First-principles data

DFT-r2SCAN predicts that UNi4Al (Cmmm) has a crystallographic density Dx of 10.03 g cm⁻³, a ΔE vs. competing phases of 5 meV atom⁻¹, a cohesive energy of 5.00 eV atom⁻¹ and a density of states at the Fermi energy of 0.79 per eV per atom.
DFT-PBE predicts that ScNiBeAl (F-43m) has a crystallographic density Dx of 4.27 g cm⁻³, a ΔE vs. competing phases of 95 meV atom⁻¹, a cohesive energy of 4.43 eV atom⁻¹ and a density of states at the Fermi energy of 0.38 per eV per atom.
r2SCAN+rVV10 predicts that Sr4FeO5 (Immm) has a crystallographic density Dx of 5.14 g cm⁻³, a ΔE vs. competing phases of 32 meV atom⁻¹ and a cohesive energy of 5.43 eV atom⁻¹.
r2SCAN+rVV10 predicts that LaMg3Sb3 (P63/mmc) has a crystallographic density Dx of 4.44 g cm⁻³, a ΔE vs. competing phases of 18 meV atom⁻¹ and a cohesive energy of 3.35 eV atom⁻¹.
DFT-r2SCAN gives Mn2AlTe4 (I-4) a crystallographic density Dx of 4.80 g cm⁻³, a ΔE vs. competing phases of 76 meV atom⁻¹, a cohesive energy of 3.20 eV atom⁻¹ and a density of states at the Fermi energy of 0.39 per eV per atom.
DFT-r2SCAN gives Ba2PdO2F2 (I4/mmm) a crystallographic density Dx of 6.18 g cm⁻³, a ΔE vs. competing phases of 57 meV atom⁻¹ and a cohesive energy of 5.00 eV atom⁻¹.
DFT-r2SCAN predicts that Pb2GeC12F6 (P1) has a crystallographic density Dx of 4.70 g cm⁻³, a ΔE vs. competing phases of 35 meV atom⁻¹, a cohesive energy of 6.08 eV atom⁻¹ and a density of states at the Fermi energy of 0.00 per eV per atom.
r2SCAN+rVV10 predicts that RbPd4S2 (Cmmm) has a crystallographic density Dx of 7.07 g cm⁻³, a ΔE vs. competing phases of 34 meV atom⁻¹, a cohesive energy of 4.05 eV atom⁻¹ and a density of states at the Fermi energy of 0.78 per eV per atom.
DFT-r2SCAN predicts that Cr2SbO6 (P-31c) has a crystallographic density Dx of 5.82 g cm⁻³, a ΔE vs. competing phases of 125 meV atom⁻¹, a cohesive energy of 4.86 eV atom⁻¹ and a density of states at the Fermi energy of 0.37 per eV per atom.
r2SCAN+D4 predicts that NbSeI3 (P2/c) has a crystallographic density Dx of 5.19 g cm⁻³ and a ΔE vs. competing phases of 4 meV atom⁻¹.
DFT-PBE predicts that BaBiBS4 (C2/m) has a crystallographic density Dx of 4.43 g cm⁻³, a ΔE vs. competing phases of 7 meV atom⁻¹ and a cohesive energy of 4.23 eV atom⁻¹.
DFT-r2SCAN predicts that Li2BaOs2O7 (I4/mmm) has a crystallographic density Dx of 7.85 g cm⁻³, a ΔE vs. competing phases of 51 meV atom⁻¹ and a cohesive energy of 5.23 eV atom⁻¹.
DFT-PBE predicts that Pt3Ga7 (Im-3m) has a crystallographic density Dx of 10.12 g cm⁻³, a ΔE vs. competing phases of -13 meV atom⁻¹, a cohesive energy of 4.03 eV atom⁻¹ and a density of states at the Fermi energy of 0.25 per eV per atom.
r2SCAN+rVV10 gives K4TiMn2As4 (P-42c) a crystallographic density Dx of 3.53 g cm⁻³ and a cohesive energy of 3.19 eV atom⁻¹.
DFT-r2SCAN gives Fe3V2O8 (C2/m) a crystallographic density Dx of 4.67 g cm⁻³, a ΔE vs. competing phases of 54 meV atom⁻¹, a cohesive energy of 5.59 eV atom⁻¹ and a density of states at the Fermi energy of 0.28 per eV per atom.
r2SCAN+rVV10 predicts that CsK2Zn3Sb3 (P63/mcm) has a crystallographic density Dx of 4.38 g cm⁻³, a ΔE vs. competing phases of 16 meV atom⁻¹ and a cohesive energy of 2.27 eV atom⁻¹.